Q: What does PBEsol give for the Σ3 [1-10] (22-1)/(001) asymmetrical tilt grain boundary in bcc tungsten (remark: not checked against measurements)?
A: The interfacial work of separation is 6.57 J/m^2.